DFT results

With vdW-DF-cx, we obtain for Sr2ZrTiO6 (I4/m) (remark: doubtful: it includes the strain energy of another functional's geometry) a ΔH_mix relative to SrTiO3 (I4/mcm) and SrZrO3 (I4/mcm) of 8.456 meV atom⁻¹.